Calculated properties

At the r²SCAN+rVV10 level, tetragonal (P4mm) BaTiO$_3$(001) sandwiched between short-circuited Au(001) electrodes (16 cation planes thick, ending in TiO2 below and BaO above, fcc Au strained to fit the film, abrupt single-domain model, polarized toward the top interface, at the interface that the polarization points away from) (remark: not checked against measurements) shows a surface density of contacts between the film's O and the electrode's Au of 12.7 per nm², a minimum O(film)–Au(electrode) interatomic distance d$_{min}$ of 2.38 Å, an average O(film)–Au(electrode) contact distance of 2.39 Å, a surface density of contacts between the film's Ti and the electrode's Au of 25.4 per nm², a minimum Ti(film)–Au(electrode) interatomic distance d$_{min}$ of 3.21 Å and an average Ti(film)–Au(electrode) contact distance of 3.21 Å.